Simulation summary

crystal	functional	remark	result
gas-phase reaction CoI2 + H2 → CoHI + HI	transition-state theory on r²SCAN-D4//PBE0-D3(BJ)	not checked against measurements; the saddle lies below the separated products; spin-orbit coupling is treated only roughly; oxidative addition wasn't searched	log10 of the rate per molecule in s⁻¹ at a co-reactant partial pressure of 100 Pa and 200 °C -11.3; log10 of the rate per molecule in s⁻¹ at a co-reactant partial pressure of 100 Pa and 300 °C -7.8; log10 of the rate per molecule in s⁻¹ at a co-reactant partial pressure of 100 Pa and 400 °C -5.3
gas-phase reaction W(OEt)6 + H2O → W(OH)(OEt)5 + EtOH	transition-state theory on ωB97M-V//PBE0-D3(BJ)	not checked against measurements; the barrier from the reactants' complex may be much higher	log10 of the rate per molecule in s⁻¹ at a co-reactant partial pressure of 100 Pa and 200 °C -6.4; log10 of the rate per molecule in s⁻¹ at a co-reactant partial pressure of 100 Pa and 300 °C -5.1; log10 of the rate per molecule in s⁻¹ at a co-reactant partial pressure of 100 Pa and 400 °C -4.1
the gas-phase reaction Hf(NEt2)4 + HF → HfF(NEt2)3 + HNEt2	transition-state theory on r²SCAN-D4//PBE0-D3(BJ)	not checked against measurements; the reactants first form a complex; the barrier from the reactants' complex may be much higher; at the collision or kT/h limit	log10 of the rate per molecule in s⁻¹ at a co-reactant partial pressure of 100 Pa and 200 °C 6.9
gas-phase reaction TiCp2Cl2 + H2 → TiCp2HCl + HCl	transition-state theory on ωB97M(2)//PBE0-D3(BJ)	not checked against measurements	log10 of the rate per molecule in s⁻¹ at a co-reactant partial pressure of 100 Pa and 200 °C -11.6; log10 of the rate per molecule in s⁻¹ at a co-reactant partial pressure of 100 Pa and 300 °C -8.9; log10 of the rate per molecule in s⁻¹ at a co-reactant partial pressure of 100 Pa and 400 °C -7.1
gas-phase reaction RuCpEt(CO)2 + H2 → RuCpH(CO)2 + C2H6	transition-state theory on r²SCAN-D4//PBE0-D3(BJ)	not checked against measurements; oxidative addition wasn't searched	log10 of the rate per molecule in s⁻¹ at a co-reactant partial pressure of 100 Pa and 200 °C -15.7; log10 of the rate per molecule in s⁻¹ at a co-reactant partial pressure of 100 Pa and 300 °C -12.2; log10 of the rate per molecule in s⁻¹ at a co-reactant partial pressure of 100 Pa and 400 °C -9.8
gas-phase reaction RuCp2 + H2O → RuCp(OH) + CpH	transition-state theory on ωB97M(2)//PBE0-D3(BJ)	not checked against measurements; the saddle lies below the separated products; the barrier from the reactants' complex may be much higher	log10 of the rate per molecule in s⁻¹ at a co-reactant partial pressure of 100 Pa and 200 °C -22.4; log10 of the rate per molecule in s⁻¹ at a co-reactant partial pressure of 100 Pa and 300 °C -17.0; log10 of the rate per molecule in s⁻¹ at a co-reactant partial pressure of 100 Pa and 400 °C -13.9
gas-phase reaction Se(OtBu)2 + NH3 → Se(NH2)(OtBu) + tBuOH	transition-state theory on r²SCAN-D4//ωB97M-V	not checked against measurements; the barrier from the reactants' complex may be much higher	log10 of the rate per molecule in s⁻¹ at a co-reactant partial pressure of 100 Pa and 200 °C -12.7; log10 of the rate per molecule in s⁻¹ at a co-reactant partial pressure of 100 Pa and 300 °C -10.1; log10 of the rate per molecule in s⁻¹ at a co-reactant partial pressure of 100 Pa and 400 °C -8.2
gas-phase reaction SiH2(NMe2)2 + NH3 → SiH2(NH2)(NMe2) + HNMe2	transition-state theory on ωB97M-V//PBE0-D3(BJ)	not checked against measurements; the barrier from the reactants' complex may be much higher	log10 of the rate per molecule in s⁻¹ at a co-reactant partial pressure of 100 Pa and 200 °C -10.3; log10 of the rate per molecule in s⁻¹ at a co-reactant partial pressure of 100 Pa and 300 °C -8.2; log10 of the rate per molecule in s⁻¹ at a co-reactant partial pressure of 100 Pa and 400 °C -6.7
gas-phase reaction HfBr4 + H2S → HfBr3(SH) + HBr	transition-state theory on ωB97M(2)//PBE0-D3(BJ)	not checked against measurements; the barrier from the reactants' complex may be much higher	log10 of the rate per molecule in s⁻¹ at a co-reactant partial pressure of 100 Pa and 200 °C -5.1; log10 of the rate per molecule in s⁻¹ at a co-reactant partial pressure of 100 Pa and 300 °C -3.6; log10 of the rate per molecule in s⁻¹ at a co-reactant partial pressure of 100 Pa and 400 °C -2.6
gas-phase reaction SiHMe3 + HF → SiMe3F + H2	transition-state theory on ωB97M-V//PBE0-D3(BJ)	not checked against measurements; the barrier from the reactants' complex may be much higher	log10 of the rate per molecule in s⁻¹ at a co-reactant partial pressure of 100 Pa and 200 °C -9.4; log10 of the rate per molecule in s⁻¹ at a co-reactant partial pressure of 100 Pa and 300 °C -7.2; log10 of the rate per molecule in s⁻¹ at a co-reactant partial pressure of 100 Pa and 400 °C -5.6
the gas-phase reaction CoBr2 + H2 → CoHBr + HBr	transition-state theory on ωB97M(2)//PBE0-D3(BJ)	not checked against measurements; the saddle lies below the separated products; oxidative addition wasn't searched	log10 of the rate per molecule in s⁻¹ at a co-reactant partial pressure of 100 Pa and 200 °C -10.2; log10 of the rate per molecule in s⁻¹ at a co-reactant partial pressure of 100 Pa and 300 °C -7.4; log10 of the rate per molecule in s⁻¹ at a co-reactant partial pressure of 100 Pa and 400 °C -5.4
gas-phase reaction Nb(OtBu)5 + H2O → Nb(OH)(OtBu)4 + tBuOH	transition-state theory on r²SCAN-D4//PBE0-D3(BJ)	not checked against measurements; the saddle lies below the separated products; the reactants first form a complex; the barrier from the reactants' complex may be much higher	log10 of the rate per molecule in s⁻¹ at a co-reactant partial pressure of 100 Pa and 200 °C 4.0; log10 of the rate per molecule in s⁻¹ at a co-reactant partial pressure of 100 Pa and 300 °C 3.6; log10 of the rate per molecule in s⁻¹ at a co-reactant partial pressure of 100 Pa and 400 °C 3.3